First-principles data

1. polar orthorhombic (Pca21) HfO2 with Sr on 3.12% of the cation sites and Nb on 6.25% of the cation sites, stress-free, one quasi-random Hf29Nb2SrO64 cell, uniform polarization reversal with oxygen crossing the cation planes, through Pbcm: LDA (remark: the same calculation in r2SCAN+rVV10 missed its lab check; real films switch at far lower fields) ideal coercive field from the steepest point of the switching energy profile, forward 19.1 MV/cm, intrinsic E_c from the steepest slope of the path (backward) 20.0 MV/cm
2. bilayer of BiTeBr (Te-Bi-Br from the bottom) in AbC AbC stacking, registry given bottom first, anions in caps: HSE06 on r2SCAN+rVV10 geometries (remark: not checked against measurements) calculated energy gap 1.43 eV
3. an O vacancy near the interface of amorphous Al2O3 on bixbyite In2O3(001), 0.0 Å into the amorphous Al2O3 from interface 2, at a site bonded to 2 Al + 2 In: HSE06 (remark: one site in one model; the defect moves or rebonds away from this site) total spin magnetic moment (q = 0) 0.00 μ_B, minimum Al-In distance across the vacancy (q = 0) 2.75 angstrom
4. gas-phase conversion of Ti(CH3O)Br3 to Ti(CH3O)2Br2 via protonolysis by CH3OH with release of HBr: transition-state theory with Eckart tunneling on PBE0-D3(BJ)//ωB97X-D3(BJ) (remark: the same calculation in ωB97M-V missed its lab check on rates) log10 rate constant (cm3 molecule-1 s-1, 100 °C, high-P limit) -16.2, log10 rate constant (cm3 molecule-1 s-1, 200 °C, high-P limit) -15.8, log10 rate constant (cm3 molecule-1 s-1, 300 °C, high-P limit) -15.5, log10 rate constant (cm3 molecule-1 s-1, 400 °C, high-P limit) -15.3
5. zinc-blende-type GaN alloyed with Ca and Nb at cation fractions of 8.33% and 4.17%, respectively, 0 GPa, Ga42Ca4Nb2N48 quasirandom supercell, single configuration: PBEsol (remark: not checked against measurements) energy difference from the wurtzite phase, E − E_wurtzite 62.4 meV per formula unit
6. Ni3Si in Pm-3m, Ir replacing Ni: PBEsol on r2SCAN geometries (remark: not checked against measurements) dissolution energy of Ir with elemental bulk Ir and Ni as reference states 0.51 eV
7. tetragonal rutile SnO2, Ta replacing Sn paired with Zn replacing Sn, charge +1, spin 1, about C1 symmetry, nucleus: O with 2 Sn at 2.15 to 2.16 Å and 1 Zn at 2.31 Å, with the most spin: r2SCAN on HSE06 geometries (remark: in a test radical the isotropic part was over 25% off the all-electron value) isotropic ¹⁷O HFCC -49.3 MHz, A_dip(¹⁷O) (A∥ = A_iso + 2A_dip) -61.7 MHz
8. Ru(C2H5)Cl(CO)3(ads) → RuCl(CO)3(ads) + C2H5(ads) on mixed-terminated (Al/Ru) RuAl(110): rev-vdW-DF2 (remark: this method puts whole depositions too far uphill; a ligand is bound by another atom than usual) ΔE_rxn (species adsorbed separately) -0.23 eV
9. reaction Ir(C2H4)2(Cp)* → Ir(cyclo[CCHCHCHCH])(C2H4)2* + H* on Ir(211) precovered with 1.6 (Cp) per nm², lateral cell area: 1.82 nm²: harmonic transition-state theory on rev-vdW-DF2 (remark: this method missed its lab check on clean surfaces' barriers; an adsorbate's ring lies on the surface, and has nearly left its metal; may be too fast, as any rise to the separated fragments isn't counted) 200 °C forward rate constant, log10(k/s⁻¹) 9.9, 300 °C forward rate constant, log10(k/s⁻¹) 10.5, 400 °C forward rate constant, log10(k/s⁻¹) 10.9
10. adsorbed Pt monomer on ML 1T-ZrS2: HSE06//r2SCAN+rVV10 (remark: the same calculation in r2SCAN+rVV10 missed its lab check on barriers) lowest hopping diffusion barrier 0.698 eV
11. h-BN, Al replacing B paired with C replacing N, at the measured lattice, charge +1, atom: B with 2 N at 1.42 to 1.45 Å and 1 C at 1.50 Å, 1.5 Å from the defect: HSE06 ΔSCF on r2SCAN geometries (remark: such values missed their lab check, which had only other elements) B 1s binding energy shift with respect to the pristine bulk 0.34 eV
12. bixbyite Y2O3, vacancy on the O sublattice paired with a vacancy on the Y sublattice, charge 0, spin 1/2, on the Y site with 6 O at a mean 2.28 Å, about C1 symmetry, nucleus: O with 3 Y at 2.18 to 2.21 Å, 3.18 Å from the atom with the most spin: r2SCAN on HSE06 geometries (remark: this charge is never the stable one) C_Q(¹⁷O) -1.02 MHz, spin density integrated over the atom's Voronoi cell 0.047 electrons
13. pristine MgO(100), surface O atom (bonded to 4 Mg, and to Hf of the adsorbate; 0.4 Å above the adsorbate-free surface's top heavy atom) beside intact adsorbed Hf(NEtMe)4, θ = 0.71 nm⁻²: r2SCAN on r2SCAN+rVV10 geometries Bader atomic charge q(O) in the electronic ground state -1.61 e, Bader charge of O with the core hole (hole charge included) -0.94 e
14. AlAs in F-43m, Mn_Al at the Al core of the 90° Shockley partial dislocation, Burgers vector 1/6⟨112⟩, line along ⟨110⟩, glide plane (111), core structure: glide set, with the double-period reconstruction, one defect per 16.1 Å of line: r2SCAN (remark: not checked against measurements) bulk defect level (+1/0) above E_v 0.06 eV, bulk defect level (0/-1) above E_v 0.38 eV
15. HfZrO4 in Pc, vacancy on the Hf sublattice, net magnetization 0 μB (q = -2), 1 μB (q = -3), metastable geometry for q = -3: DD-r2SCAN (remark: a lower electronic state was found; one charge is never the lowest (negative U); one vibration describes it poorly; the host also self-traps holes; such barriers missed their lab check, and real ones can be far lower) classical hole capture barrier at charge -3 from the configuration coordinate diagram 0.34 eV
16. SiO2 on Si(001) under 1.5% biaxial tension, Si atom (bonded to 3 Si at 2.37 to 2.48 Å; 2.1 Å from the defect's centre; 8.6 Å into the Si from the interface) at a Si vacancy (charge +1; spin moment 1 μB; 7.6 Å into the Si from the interface) in a stack: r2SCAN ΔSCF on HSE06 geometries (remark: atoms' shifts narrowly missed their lab check; one small model of the interface; the mean of any spin-split line; the frozen core made Si's shifts 12% too large in test molecules) Si 2p core-level shift relative to the mean binding energy inside defect-free Si 0.42 eV
17. reaction Ru(tmm)(CO)3* + O* → Ru(CH2C(CH)CH2)(CO)3* + OH* on Ru(10-15) precovered with 8.9 O per nm², 1.69 nm² cell, tmm: trimethylenemethane: r2SCAN+rVV10//rev-vdW-DF2 (remark: the same calculation in rev-vdW-DF2 missed its lab check on clean surfaces' barriers; the layer rearranges into a higher form than its reference, and a lower one may exist; an adsorbed state may be short-lived; the layer rearranges into a lower form than its reference; the layer has a lower arrangement that the search missed; the barrier may be far too high, as the path may not begin at the reactant's lowest pose; the search may have missed a lower arrangement of the layer) activation energy relative to the separately adsorbed reactants 1.87 eV
18. α-cristobalite SiO2(101) surface with 4.9 single silanol groups per nm², band of the O-H stretch of OH bonded to Hf and Si (one mode per cell) at the reacting site after the step Hf-O-H* + SiH(NMe2)3 → Hf-O-SiH(NMe2)2* + HNMe2 (earlier: HfCl4 binds at O-H and loses Cl as HCl, then H2O replaces the grafted group's Cl with OH, releasing HCl (three times)), A_cell = 1.6 nm²: r2SCAN+rVV10 (remark: such values missed their lab check in r2SCAN+rVV10; the product may have lower forms) harmonic wavenumber 3690 cm⁻¹, anharmonic wavenumber estimated from a Morse potential 3499 cm⁻¹, harmonic frequency ω of the deuterated analog (D for H) 2686 cm⁻¹
19. amorphous Ga-Zn-O with Ga:Zn = 5:1, Ga atom (bonded to 5 O; 3.72 Å from the defect) at interstitial H (charge -1; as H on metal; nearest metals Ga at 1.7 Å, Ga at 1.9 Å, Ga at 2.7 Å, Ga at 3.3 Å and Ga at 3.4 Å): HSE06 on r2SCAN geometries (remark: such values missed their lab check; a learned potential made the glass; usually not the lowest form at this charge) ⁷¹Ga QCC (C_Q) -10.8 MHz
20. reaction CoCp(CO)2(g) + 1/2 CH3CH2OH(g) → Co(s) + CpH(g) + 1/2 CH3CHO(g) + 2 CO(g): r2SCAN+rVV10//rev-vdW-DF2 (remark: this method missed its lab check, putting depositions too far uphill) reaction energy from total electronic energies 2.20 eV, ΔG_rxn (200 °C, each gas at 1 bar) 0.59 eV, ΔG_rxn (300 °C, each gas at 1 bar) 0.29 eV, ΔG_rxn (400 °C, each gas at 1 bar) 0.00 eV
21. the gas-phase oxidative addition Rh(EtCp)(CO) + HF → RhH(EtCp)F(CO): PW6B95-D3(BJ)//ωB97X-D3(BJ) (remark: the same calculation in ωB97M-V missed its lab check on transition metals' reaction enthalpies) ΔH_r(T = 298 K) -69.2 kJ mol⁻¹
22. InF3 bulk phase in R-3c, etch reaction InF3(s) + 3 Hdmae(g) → In(dmae)3(g) + 3 HF(g) (dmae = 2-dimethylaminoethoxide): HSE06-D3(BJ)//r2SCAN+rVV10 (remark: only r2SCAN+rVV10 has a lab check's verdict) overall ΔE per removed atom 2.54 eV
23. α-Al2O3 in R-3c, Co on Al's site, net spin 0 μB at charge 0 and 1 μB at charge -1, in a metastable form at charge -1: HISS (remark: a lower electronic state was found; such values missed their lab check) PL FWHM (0 K, electron capture, initial charge 0) 0.85 eV, emission bandwidth at 0 K for hole capture by a center of charge -1 0.80 eV
24. α-Ge, substitutional P atom paired with a substitutional Sn atom, at the measured lattice, charge +1, atom: Sn with 1 P at 2.56 Å and 3 Ge at 2.59 to 2.60 Å, part of the defect: r2SCAN ground-state q_Bader(Sn) 0.47 e